First-principles data

formula; space group; functional; cell volume per atom [Å³/atom]
trigonal AgScZrTiTe6; #149; r2SCAN; 29.1
triclinic SrMnSiO5; #2; r2SCAN; 11.3